First-principles data

formula & symmetry & method & result \\
\hline
TaMo2O6 & Pc & r2SCAN+U & highest magnetic moment on any atom 1.69 Bohr magnetons; saturation magnetisation μ_0M_s 0.00 T; magnetic energy difference ΔE = E$_{other}$ − E$_{FM}$ (lowest-energy other order) -9.6 meV per magnetic atom \\
Li4AgI5 & I4/m & HSEsol & computed bandgap 3.4 eV \\
Cs$_{3}$BiO$_{3}$ & P2$_{1}$3, no. 198 & HSEsol & cell volume per atom 27 Å³/atom \\
RbLuInF$_{7}$ & P6$_{3}$, no. 173 & r2SCAN meta-GGA & net magnetic moment μ 0.0 μ_B/atom \\